First-principles data

tetragonal Hf$_2$RhRu [#123]; DFT-PBEsol; θ$_D$ from elastic constants: 279.3 K
monoclinic Cd$_2$K$_2$SSe$_2$ [#12]; SevenNet-l3i5 (machine-learned potential); θ$_D$ from elastic constants: 156.4 K
triclinic AlBiO$_8$V$_2$ [#2]; PET-MAD-S 1.6+D3(BJ) (machine-learned potential); θ$_D$ from elastic constants: 415.4 K
rhombohedral GaLa$_2$Te [#166]; DFT-PBEsol; θ$_D$ from elastic constants: 196.5 K
tetragonal Ag$_3$Ba$_2$Ge$_3$InLi [#115]; PET-OMat-S (machine-learned potential); θ$_D$ from elastic constants: 196.2 K
tetragonal Fe$_2$Hf$_4$PdPtSb$_4$ [#82]; DFT-HSE06; θ$_D$ from elastic constants: 321.7 K
monoclinic GeSc$_5$Se$_5$ [#12]; DFT-r2SCAN; θ$_D$ from elastic constants: 382.9 K
monoclinic AuIr$_2$La$_2$ [#10]; DFT-PBEsol; θ$_D$ from elastic constants: 158.6 K
TiCu9 [C2/m]; EAM (force field); θ$_D$ from elastic constants: 274.3 K
tetragonal As$_2$BiK$_4$Mg$_4$Sb [#107]; DFT-r2SCAN; θ$_D$ from elastic constants: 240.6 K
orthorhombic HgMg$_2$Se$_2$Te [#36]; DFT-PBEsol; θ$_D$ from elastic constants: 176.7 K
Ba3Al2Ge2 [Immm]; DFT-PBEsol; θ$_D$ from elastic constants: 225.4 K
orthorhombic AsBGa$_2$N$_2$ [#44]; DFT-HSE06; θ$_D$ from elastic constants: 623.3 K
RbAgAu2Se2 [C2/m]; PET-OMat-S+D3(BJ) (machine-learned potential) (remark: doubtful: it relaxed to a cell whose proportions differ from the given one's by over 8%); θ$_D$ from elastic constants: 118.7 K
monoclinic Hf$_5$In$_2$ [#12]; DFT-r2SCAN; θ$_D$ from elastic constants: 204.4 K
Sr3SiS [Imma]; MACE-MPA-0 (machine-learned potential); θ$_D$ from elastic constants: 165.7 K
orthorhombic In$_3$MgSr [#22]; DFT-r2SCAN; θ$_D$ from elastic constants: 250.2 K
stannite CdCu$_2$GeS$_4$; DFT-PBEsol; θ$_D$ from elastic constants: 309.2 K
triclinic CuPtRhTi [#2]; DFT-r2SCAN; θ$_D$ from elastic constants: 401.0 K
Sc2Pd2Ge [C2/c]; DFT-PBEsol; θ$_D$ from elastic constants: 318.4 K
tetragonal AgCd$_2$Pd$_5$ [#139]; SevenNet-l3i5 (machine-learned potential); θ$_D$ from elastic constants: 245.4 K
tetragonal ScZn$_2$Zr [#123]; DFT-PBEsol; θ$_D$ from elastic constants: 333.9 K
monoclinic Al$_4$Cu$_5$Ni [#8]; DFT-PBEsol; θ$_D$ from elastic constants: 438.6 K
orthorhombic GaLa [#63]; DFT-r2SCAN; θ$_D$ from elastic constants: 253.7 K
monoclinic ClF$_2$NaSn [#11]; DFT-PBEsol; θ$_D$ from elastic constants: 195.8 K
orthorhombic In$_2$Ni$_6$SbSn$_3$ [#25]; DFT-r2SCAN; θ$_D$ from elastic constants: 311.6 K
orthorhombic AgAs$_2$NaRa [#22]; DFT-PBEsol; θ$_D$ from elastic constants: 225.4 K
orthorhombic O$_5$Si$_2$Zn [#63]; DFT-PBEsol; θ$_D$ from elastic constants: 646.7 K
orthorhombic AuGaZr [#62]; DFT-PBEsol; θ$_D$ from elastic constants: 326.4 K
orthorhombic C$_3$Nb$_3$Ta [#63]; PET-OMAD-S (machine-learned potential); θ$_D$ from elastic constants: 521.1 K
monoclinic ordered BaGaAlSe$_{3.5}$S$_{0.5}$ [#8]; DFT-r2SCAN; θ$_D$ from elastic constants: 217.3 K
orthorhombic AlAsGaN [#31]; PET-MAD-S 1.6 (machine-learned potential); θ$_D$ from elastic constants: 481.3 K